{"formula": "C_N substitutional defect near the Al2O3/GaN(0001) interface", "case": "4.1 Å into the GaN from its (0001) gallium-face interface with Al2O3 (interface 1)", "xc": "DFT (r2SCAN)", "remark": "one site in one model; the same calculation in HSE06 missed its lab check", "(0/-1) charge transition level above the VBM of GaN [eV]": 0.37}